compound & space group & system & functional & remark & result \\
\hline
niobium telluride (Nb5Te4) & I4/m, no. 87 & neutral H_i, supercell size: 27 atoms & DFT-PBEsol & - & maximum host-atom displacement 0.167 Å \\
tantalum niobium nitride (TaNb3N4) & Imm2, no. 44 & - & PET-MAD-S 1.6 (machine-learned potential) & - & formation energy per atom -1.37 eV/atom \\
intermetallic Ag3Cu2In & P-6m2, no. 187 & Au_Ag (next to 12 Ag), 1 of 12 replaced & PET-OMAD-S (machine-learned potential) & - & energy of substitution -0.17 eV \\
CSi3 & R3m, no. 160 & P_Si (next to 3 C), 1 of 21 replaced & revPBE & doubtful & density of states N(E) averaged over approximately EF ± 0.4 eV 0.150 states/eV per atom \\
Al6P5N & P31m & neutral P vacancy (site 1 of 2), 36-atom cell, from the pure elements & PBE+D3(BJ) & doubtful: it includes the strain energy of another functional's geometry & ΔEf 3.66 eV \\
tin silicide (SnSi3) & R3m, no. 160 & neutral Cu_i, 28-atom supercell, Si-rich conditions & DFT (LDA) & doubtful: it includes the strain energy of another functional's geometry & ΔEf 1.31 eV \\
Cu(111) slab & - & thickness t = 16.5 Å & DFT-PBEsol & - & density of states N(E) averaged over approximately EF ± 0.2 eV 0.310 states/eV per atom \\
intermetallic Hf2RuNi(110) slab & P4/mmm, no. 123 & thickness t = 6.8 Å & DFT-PBEsol & - & work function φ 3.87 eV \\
Mg2SnS3 & Immm & (010) surface, 8.2 Å film & hybrid DFT (HSE06) & - & computed bandgap energy 1.62 eV \\
intermetallic AuCuSn2(010) slab & Pnnm, no. 58 & thickness t = 7.3 Å & rev-vdW-DF2 & - & work function φ 4.35 eV \\
CoNiSi4 & R-3m & (11-20) surface, 9.4 Å film & WC & doubtful: it includes the strain energy of another functional's geometry & surface formation energy 1.85 J m-2 \\
thortveitite-type Mg2As2O7(110) slab & - & thickness t = 15.5 Å & PBE+D3(BJ) & doubtful: the cells may differ in a second way, such as a distortion that only some of them made, so their differences needn't come from the stated change & IP 7.61 eV \\
Ta3Ge4Si2 & C2 & - & PET-OMat-S (machine-learned potential) & - & V/N 15.9 Å3/atom \\
CdHg2Zn3Te6 & P3m1 & neutral Cd-on-Hg antisite (site 2 of 2), 36-atom cell, from the pure elements & DFT (LDA) & - & ΔEf -0.44 eV \\
indium gallium aluminum nitride (In2GaAlN4) & Pm, no. 6 & neutral V_Ga, supercell size: 32 atoms & HSE06+D3(BJ) & - & cell spin magnetic moment 3 Bohr magnetons; largest local spin magnetic moment μ_spin 0.538 Bohr magnetons \\
L12 PtAu3 & Pm-3m & (111) surface, 7.0 Å film & DFT-PBEsol & - & surface formation energy 1.20 J m-2 \\
manganese gallium sulfide (MnGa2S4) & I-4, no. 82 & Zn_Ga (site 2 of 2), 10% Zn-doped & DFT-PBE & - & length of lattice vector a 5.444 Å; length of lattice vector c 10.54 Å; average distance from the dopant site to its 4 nearest neighbors 2.351 Å; ΔV/V (per-atom volumes) -0.832 % \\
rock salt ZrN(110) slab & Fm-3m, no. 225 & thickness t = 6.5 Å & DFT-PBE & - & density of states N(E) averaged over approximately EF ± 0.2 eV 0.493 states/eV per atom \\
PtKCsCl3Br3 & R3m, no. 160 & - & r2SCAN+D3(BJ)-ATM & - & computed bandgap energy 1.89 eV \\
GaB2As3 & Cm, no. 8 & neutral V_As (3-fold site), 30-atom supercell, referenced to the pure elements & DFT (r2SCAN) & - & ΔEf 2.63 eV \\
cobalt silver silicide (CoAgSi4) & R-3m, no. 166 & (11-20) surface plane, thickness t = 5.7 Å & SevenNet-0 (machine-learned potential) & - & surface formation energy 0.80 J m-2 \\
Cd5S4Se(11-20) slab & R3m, no. 160 & thickness t = 8.5 Å & DFT-PBE & - & IP 5.95 eV \\
intermetallic SrCa & Pm-3m, no. 221 & - & DFT-PBE & doubtful & density of states N(E) averaged over approximately EF ± 0.4 eV 1.364 states/eV per atom \\
IrCo4 & C2/m & - & PET-OMat-S (machine-learned potential) & - & formation energy per atom 0.04 eV/atom \\